r2SCAN+rVV10 with HSE06 band edges predicts that a film of antifluorite Na2Te (111) on orthorhombic P (010) has a valence offset (film less substrate) of -0.387 eV and a conduction offset (film less substrate) of 1.94 eV. r2SCAN+rVV10 with HSE06 band edges gives cubic GaP (110) contacted by hexagonal WB2 (0001) (remark: this method failed a lab check: a barrier's change between two metals on one substrate) an electron barrier of 1.08 eV and a hole barrier of 1.13 eV. r2SCAN+rVV10 with HSE06 band edges predicts that Pnma NiGe(001) on Fm-3m ZrO2(110) (remark: this method failed a lab check: a barrier's change between two metals on one substrate) has an electron barrier of 1.16 eV and a hole barrier of 3.84 eV. r2SCAN+rVV10 predicts that the Pt (111)/single-layer Sb2Te3 junction has a unrelaxed work of separation of 1.69 J/m², a spacing of 2.29 Å, a work function of the contact of 5.82 eV and a change of vacuum level on adding the sheet of -1.19 eV.